Calculated properties

## K2HfBr6 [P21/c]
r²SCAN results
ΔEf: -1.84 eV/atom

## BaZnSbH [P4/nmm], no spin
GGA-PBE results
ΔEf: -0.56 eV/atom

## K2ZnTe2 [Ibam]
r²SCAN results
ΔEf: -1.05 eV/atom

## Cs1 S2 Sb1 [C2/c, #15]
r²SCAN results
ΔEf: -0.87 eV/atom